Task: estimate the HSE06 result for the (100) surface plane of Nb3Rh7 (space group C2/m) (d_slab = 13.7 Å).
Answer: electronic density of states near the Fermi level (within about 0.2 eV) 0.504 states/eV per atom

Q: What does HISS give for the (111) surface plane of Ca6Mg2O (space group Fm-3m) (d_slab = 17.5 Å)?
A: The electronic density of states near the Fermi level (within about 0.2 eV) is 0.628 states/eV per atom.

Task: estimate the PBEsol result for the (100) surface plane of NpOS (space group P4/nmm) (d_slab = 7.5 Å) (remark: doubtful).
Answer: electronic density of states near the Fermi level (within about 0.2 eV) 1.877 states/eV per atom and spin polarization ratio near the Fermi energy 100 %

Task: estimate the HISS result for ScGe2 (space group Cmcm).
Answer: electronic density of states near the Fermi level (within about 0.2 eV) 0.307 states/eV per atom

Q: What does r²SCAN+rVV10 give for the (110) surface of La2NiSn4 (space group Amm2) (6.4 Å film)?
A: The electronic density of states near the Fermi level (within about 0.2 eV) is 0.392 states/eV per atom.

Task: estimate the PBEsol result for the (11-20) surface plane of Mg3TiRh4 (space group R-3m) (d_slab = 8.7 Å).
Answer: electronic density of states near the Fermi level (within about 0.2 eV) 0.545 states/eV per atom

Q: What does PBEsol give for the (100) surface of D023 MgAg3 (space group I4/mmm) (6.1 Å film)?
A: The electronic density of states near the Fermi level (within about 0.2 eV) is 0.336 states/eV per atom.

Task: estimate the PBEsol+SOC result for CsEuS2 (space group R-3m).
Answer: electronic density of states near the Fermi level (within about 0.2 eV) 1.053 states/eV per atom, largest local magnetic moment (spin contribution) 6.161 Bohr magnetons and maximum magnitude of the site-projected orbital moment 0.849 Bohr magnetons

Task: estimate the vdW-DF-C09 result for the (11-20) surface plane of VWAl (space group P3m1) (d_slab = 6.5 Å).
Answer: electronic density of states near the Fermi level (within about 0.2 eV) 0.981 states/eV per atom

Q: What does BEEF-vdW give for Ti6Al2C (space group Fm-3m)?
A: The electronic density of states near the Fermi level (within about 0.2 eV) is 1.202 states/eV per atom, the spin polarization ratio near the Fermi energy is -35.48 % and the largest local magnetic moment (spin contribution) is 0.228 Bohr magnetons.

Q: What does TM give for the (11-20) surface plane of HfZr2NbN4 (space group R-3m) (d_slab = 4.8 Å)?
A: The electronic density of states near the Fermi level (within about 0.2 eV) is 0.671 states/eV per atom.

Task: estimate the BEEF-vdW result for the (100) surface plane of MnFe2Ni (space group I4/mmm) (d_slab = 3.5 Å).
Answer: electronic density of states near the Fermi level (within about 0.2 eV) 1.007 states/eV per atom, spin polarization ratio near the Fermi energy -68.92 % and largest local magnetic moment (spin contribution) 3.787 Bohr magnetons

Q: What does HISS give for the (100) surface plane of PtNi2Cu5 (space group I4/mmm) (d_slab = 7.2 Å)?
A: The electronic density of states near the Fermi level (within about 0.2 eV) is 0.283 states/eV per atom.

Task: estimate the HSE06 result for the (110) surface of Nb4Mn5Al (space group P4/mmm) (8.6 Å film).
Answer: electronic density of states near the Fermi level (within about 0.2 eV) 0.472 states/eV per atom, spin polarization ratio near the Fermi energy -18.19 % and largest local magnetic moment (spin contribution) 3.626 Bohr magnetons

Task: estimate the PBEsol result for the (100) surface plane of LaRuGe (space group P4/nmm) (d_slab = 8.6 Å).
Answer: electronic density of states near the Fermi level (within about 0.2 eV) 0.715 states/eV per atom

Q: What does r²SCAN give for a (100) film of WIr3 (about 9 Å thick ({0001} on the underlying hexagonal axes), with Rh for the outermost Ir)?
A: The electronic density of states near the Fermi level (within about 0.2 eV) is 0.934 states/eV per atom.

Q: What does r²SCAN give for the (100) surface plane of CaZn2GaSi (space group I-4m2) (d_slab = 6.0 Å) (remark: doubtful)?
A: The electronic density of states near the Fermi level (within about 0.2 eV) is 0.370 states/eV per atom.

Task: estimate the r²SCAN result for IrRhZnGa (space group F-43m).
Answer: electronic density of states near the Fermi level (within about 0.2 eV) 0.237 states/eV per atom and Fermi velocity averaged over the Fermi surface 9.472 10⁵ m/s

Q: What does r²SCAN give for the (110) surface plane of Ag3Cu7 (space group P4/mmm) (d_slab = 4.0 Å) (remark: doubtful)?
A: The electronic density of states near the Fermi level (within about 0.2 eV) is 0.267 states/eV per atom.

Task: estimate the sX-LDA result for the (100) surface plane of Y2AuSi2 (space group P4/mbm) (d_slab = 13.6 Å).
Answer: electronic density of states near the Fermi level (within about 0.2 eV) 0.455 states/eV per atom

Task: estimate the PBEsol result for Sc3Se2S2 (space group C2/m).
Answer: electronic density of states near the Fermi level (within about 0.2 eV) 0.280 states/eV per atom

Q: What does PBEsol give for the (010) surface of Pd5Au (space group C2/m) (12.4 Å film) (remark: doubtful)?
A: The electronic density of states near the Fermi level (within about 0.2 eV) is 2.007 states/eV per atom.

Q: What does SOGGA give for a (100) surface slab of YMnPdSi2 (film thickness ~8 Å)?
A: The electronic density of states near the Fermi level (within about 0.2 eV) is 0.836 states/eV per atom, the spin polarization ratio near the Fermi energy is -15.47 % and the largest local magnetic moment (spin contribution) is 3.145 Bohr magnetons.

Task: estimate the r²SCAN+D3(BJ)-ATM+SOC result for the (100) surface plane of Th2Pd2In (space group P4/mbm) (d_slab = 15.6 Å).
Answer: electronic density of states near the Fermi level (within about 0.2 eV) 0.764 states/eV per atom

Task: estimate the HSE06 result for the (100) surface plane of NbCoP (space group Pnma) (d_slab = 9.1 Å).
Answer: electronic density of states near the Fermi level (within about 0.2 eV) 0.371 states/eV per atom

Q: What does r²SCAN give for the (100) surface of Y2CuTe (space group Cmcm) (8.1 Å film)?
A: The electronic density of states near the Fermi level (within about 0.2 eV) is 0.916 states/eV per atom.

Task: estimate the r²SCAN result for the (100) surface plane of YZn2Ga2 (space group I4/mmm) (d_slab = 12.1 Å).
Answer: electronic density of states near the Fermi level (within about 0.2 eV) 0.345 states/eV per atom

Task: estimate the PBEsol result for a (110) surface slab of VWFe2 (thickness of about 8 Å, with substitution of the outermost Fe by Ru).
Answer: electronic density of states near the Fermi level (within about 0.2 eV) 0.803 states/eV per atom

Task: estimate the rev-vdW-DF2 result for the (100) surface plane of W5Ag3 (space group Immm) (d_slab = 6.7 Å) (remark: doubtful: the cells may differ in a second way, such as a distortion that only some of them made, so their differences needn't come from the stated change).
Answer: electronic density of states near the Fermi level (within about 0.2 eV) 0.750 states/eV per atom

Q: What does r²SCAN give for the (11-20) surface plane of Ti2PBi (space group P63/mmc) (d_slab = 3.6 Å)?
A: The electronic density of states near the Fermi level (within about 0.2 eV) is 0.684 states/eV per atom.

Task: estimate the vdW-DF-C09 result for the (001) surface plane of Co2PtNi8 (space group C2/m) (d_slab = 16.1 Å).
Answer: electronic density of states near the Fermi level (within about 0.2 eV) 1.273 states/eV per atom, spin polarization ratio near the Fermi energy -74.07 % and largest local magnetic moment (spin contribution) 1.966 Bohr magnetons

Task: estimate the r²SCAN result for Rh2CoAl3 (space group P4/mmm).
Answer: electronic density of states near the Fermi level (within about 0.2 eV) 0.230 states/eV per atom, spin polarization ratio near the Fermi energy 41.87 %, VRH shear modulus G 121.3 GPa, Young's modulus (Voigt–Reuss–Hill average) 303.4 GPa, single-crystal elastic constant C11 344.1 GPa and single-crystal elastic constant C12 135.5 GPa